- pristine (100) surface of TiN, reaction [C2H6N]* + Mo(cht)(CO)3 → [C2H6N]Mo(cht)(CO)2* + CO (Mo(cht)(CO)3 = tricarbonyl(cycloheptatriene)molybdenum) at a full inhibitor layer of bis(dimethylamino)dimethylsilane (bound by SiMe2(NMe2)2 → SiC4H12N* + C2H6N*; 1.1 per nm²), less one molecule per cell,, 1.78 nm² cell: r²SCAN+rVV10 (remark: not checked against measurements; other bonds change too) energy change of reaction from isolated reactants to adsorbed products -0.43 eV, reaction energy including product desorption, relative to the separated reactants 0.56 eV
- bare W(110), reaction Mo(cht)(CO)3 → Mo(cht)(CO)2* + CO* (Mo(cht)(CO)3 = tricarbonyl(cycloheptatriene)molybdenum) at a full inhibitor layer of butylphosphonic acid (bound by BuPO3H2 → PC4H10O3* + ½ H2; 5.4 per nm²), less one molecule per cell,, 1.48 nm² cell: optB88-vdW//r²SCAN+rVV10 (remark: not checked against measurements; a spectator ligand has slipped on or left its metal; the reference layer relaxed to a lower form) energy change of reaction from isolated reactants to adsorbed products -0.13 eV
- amorphous SiO2 surface bearing 4.1 OH groups per nm², reaction O-H* + Mo(MeCp)(CO)2(NO) → O-Mo(CO)2(NO)* + MeCpH (Mo(MeCp)(CO)2(NO) = dicarbonyl(methylcyclopentadienyl)(nitrosyl)molybdenum) at a full inhibitor layer of bis(dimethylamino)dimethylsilane (bound by SiMe2(NMe2)2 + H* → SiC4H12N* + C2H7N; 2.1 per nm²), 1.45 nm² cell: r²SCAN+rVV10 (remark: not checked against measurements; one patch of a glass that a learned potential made; the slab has a lower form) energy change of reaction from isolated reactants to adsorbed products 0.03 eV, reaction energy including product desorption, relative to the separated reactants 0.70 eV
- amorphous HfO2 with 6.7 OH per nm², reaction [C4H9S]* + ZrCl4 → Cl* + [C4H9S]ZrCl3 at a full inhibitor layer of butanethiol (bound by BuSH + OH* → C4H9S* + H2O; 3.3 per nm²), 1.19 nm² cell: ωB97M-V//r²SCAN+rVV10 (remark: not checked against measurements; one patch of a glass that a learned potential made) reaction energy including product desorption, relative to the separated reactants 0.39 eV
- pristine Pt(111), reaction Ru(tmm)(CO)3 → Ru(tmm)(CO)2* + CO* (Ru(tmm)(CO)3 = tricarbonyl(trimethylenemethane)ruthenium) at a full inhibitor layer of pyridine (bound by pyridine → C5H4N* + ½ H2; 4.2 per nm²), 1.67 nm² cell: rev-vdW-DF2//r²SCAN+rVV10 (remark: not checked against measurements) energy change of reaction from isolated reactants to adsorbed products -0.26 eV
- Mo native oxide, modeled as a-MoO3 with 4.1 OH/nm², reaction Ru(cymene)(chd) → C16H21Ru* + H* (by C-H scission; Ru(cymene)(chd) = (1,3-cyclohexadiene)(p-cymene)ruthenium), 1.46 nm² cell: rev-vdW-DF2//r²SCAN+rVV10 (remark: not checked against measurements; its electronic state is in doubt; one patch of a glass that a learned potential made) ΔE_rxn (separated reactants → adsorbed products, surface annealed) -1.24 eV
- (NH2 + H)/Si(100)-(2×1) (1 NH2 and 1 H per dimer, all NH2 on the same side of the row), reaction N-H* + Hf(MeCp)2Me(OMe) → N-Hf(MeCp)2(OMe)* + CH4 (Hf(MeCp)2Me(OMe) = methoxo(methyl)bis(methylcyclopentadienyl)hafnium), 1.18 nm² cell: rev-vdW-DF2//r²SCAN+rVV10 (remark: not checked against measurements) energy change of reaction from isolated reactants to adsorbed products -1.54 eV, reaction energy including product desorption, relative to the separated reactants -1.47 eV, product desorption energy 0.07 eV
- (0001) surface of wurtzite CoO bearing 5.7 bridging OH groups per square nanometre, representing cobalt native oxide, reaction [C2H5O]* + Hf(NMe2)4 → NMe2* + [C2H5O]Hf(NMe2)3 (Hf(NMe2)4 = tetrakis(dimethylamido)hafnium) at a full inhibitor layer of ethanol (bound by EtOH + OH* → C2H5O* + H2O; 5.7 per nm²), 1.40 nm² cell: HSE06-D3(BJ)//r²SCAN+rVV10 (remark: not checked against measurements; other bonds change too) energy change of reaction from isolated reactants to adsorbed products -0.24 eV, reaction energy including product desorption, relative to the separated reactants 0.38 eV
- pristine Mo(110), reaction MoOF4 → MoF4* + O* at a full inhibitor layer of acetic acid (bound by AcOH → C2H3O* + O* + ½ H2; 3.9 per nm²), 1.54 nm² cell: optB88-vdW//r²SCAN+rVV10 (remark: not checked against measurements) energy change of reaction from isolated reactants to adsorbed products -1.44 eV
- (0001)-oriented wurtzite ZnO with a hydroxyl-terminated surface carrying 5.6 bridged OH groups/nm², reaction Hf(NEtMe)4 → Hf(NEtMe)3* + NEtMe* (with further changes of bonds; Hf(NEtMe)4 = tetrakis(ethylmethylamido)hafnium), 1.08 nm² cell: HSE06-D3(BJ)//r²SCAN+rVV10 (remark: not checked against measurements; other bonds change too; the polar slab has an unscreened field) ΔE_rxn (separated reactants → adsorbed products, surface annealed) -3.87 eV
- pristine Cu(111), reaction [C6H6N]* + Hf(MeCp)2Me2 → Me* + [C6H6N]Hf(MeCp)2Me (Hf(MeCp)2Me2 = dimethylbis(methylcyclopentadienyl)hafnium) at a full inhibitor layer of aniline (bound by aniline → C6H6N* + ½ H2; 5.4 per nm²), 1.48 nm² cell: rev-vdW-DF2//r²SCAN+rVV10 (remark: not checked against measurements; a surface atom is drawn up, over an unknown barrier; the separated products may be too high) reaction energy including product desorption, relative to the separated reactants 1.74 eV
- pristine Ru(0001), reaction [C8H17S]* + HfCl4 → Cl* + [C8H17S]HfCl3 at a full inhibitor layer of 1-octanethiol (bound by OctSH → C8H17S* + ½ H2; 5.7 per nm²), less one molecule per cell,, 1.57 nm² cell: rev-vdW-DF2//r²SCAN+rVV10 (remark: not checked against measurements; the reference layer relaxed to a lower form) reaction energy including product desorption, relative to the separated reactants 2.16 eV